Calculated properties

CaSr3S4 in Pm-3m, cubic by SG4 -> bulk modulus 54 GPa
GaBAsSb in P3m1, trigonal by PET-MAD-S 1.6 (machine-learned potential) -> bulk modulus 75 GPa
Mg3CaAs2N6 in P1, triclinic by GGA-PBEsol -> bulk modulus 127 GPa
Si2Sb2Te3Se3 in P1 by MACE-MPA-0+D3(BJ) (machine-learned potential) -> bulk modulus 23 GPa
Mg2ZnN2 in C2/m by GGA-PBEsol -> bulk modulus 93 GPa
Cu2LiSbS4 in I-42m, tetragonal by HSE -> bulk modulus 52 GPa
WV4Ta in F-43m, cubic by GGA-PBEsol -> bulk modulus 234 GPa
Cd2GeSiP4 in I-4, tetragonal by PET-OMAD-S (machine-learned potential) -> bulk modulus 76 GPa
AlGa2In2As4P in Cm, monoclinic by MACE-MPA-0+D3(BJ) (machine-learned potential) -> bulk modulus 69 GPa
Ru2CoPtNi2Al6 in I4mm by SevenNet-0 (machine-learned potential) -> bulk modulus 180 GPa
Pt2Mn in Immm, orthorhombic by GGA-PBEsol (remark: not the ground state) -> bulk modulus 212 GPa
CdKP in P63/mmc, hexagonal by GAM -> bulk modulus 27 GPa